Simulation summary

Formula & Space group & Theory & Length of lattice vector a [angstrom] & c [angstrom] & ρ$_{calc}$ [g cm⁻³] & Average nearest-neighbour interatomic distance [angstrom] \\
\hline
RuAgF$_6$ & P$\bar{3}$1c & r2SCAN & 5.177 & 10.13 & 4.563 & 1.940 \\